First-principles data

Task: estimate the HSE06 result for an In-for-Mg substitution (In_{Mg}) in SnMgSb₂ (space group I-42d) (site fraction 1/10).
Answer: theoretical widest DOS gap near the Fermi level EF 0.788 eV and theoretical energy separation between the highest filled and lowest empty states 0.000 eV

Q: What does r2SCAN give for a neutral In-on-Au antisite defect (In_{Au}) in InAu₃ (space group Pm-3m) (Au-rich limit, 32-atom supercell)?
A: The ΔEf is 0.6 eV.